Simulation summary

crystal & case & theory & remark & lower bound on the transition state's imaginary frequency [cm-1] \\
\hline
Ge(100)-(2×1):H with one H per dimer atom & etch step (*Ge)2(*GeH)GeBr + HF(g) → (*Ge)2GeBrF + *GeH2 (HF breaking the Ge-Ge dimer bond), simulation box with 1.28 nm² in-plane area & r²SCAN+rVV10 & so low a frequency is only rough & 196 \\
bare Si0.5Ge0.5(100), with buckled dimers (p(2×2)) & etch step (*Ge)2(*SiCl)GeCl → the surface without it + GeCl2(g) (GeCl2 leaving, with its neighbour's Cl; once the site has reacted with 1 Cl2), 1.22 nm² cell & r²SCAN+rVV10 & one random arrangement of the alloy; the saddle covers only part of the step; the saddle may be that of another motion; so low a frequency is only rough & 62 \\
Si$_{3}$N$_{4}$ (amorphous, surface NH$_{2}$: 4.3 nm⁻², surface NH: 4.3 nm⁻²) & etch step (*N)SiF3 + HF(g) + HF(g) → *NH + HF(g) + SiF4(g) (HF breaking the last Si-N back bond, with a second HF as the proton's relay; once the site has reacted with 2 HF), initial d(Si-F) = 1.57, 1.58, 1.59 Å and d(Si-N) = 1.68 Å at the reacting Si, 1.68 Å bond broken, cell area 1.16 nm² & r²SCAN+rVV10 & one patch of a glass that a learned potential made; one site of one small amorphous model; the reference surface relaxed to a lower form; the saddle covers only a later part of the step; the surface is metastable, as it has a lower form; so low a frequency is only rough & 120 \\